compound  system  method  manganese solute magnetic moment [μ_B]
Mn at the fcc Cu Σ13(431)[-111] STGB  substituting for Cu, 1.02 solute atoms per nm²  DFT (PBEsol)  3.83
Mn at the (10-13)[1-210] symmetric tilt grain boundary in hcp Ru  substituting for Ru, 2.25 solute atoms per nm²  DFT-LDA  1.91